First-principles data

HSE06 run on tetragonal barium lead copper oxide (BaPbCu₄O₄) (I4̄m2, no. 119) (remark: doubtful: the cell and its end members may not have kept one structure) finished: energy of mixing from BaCu2O2 and PbCu2O2 in the I41/amd structure = -4.912 meV/atom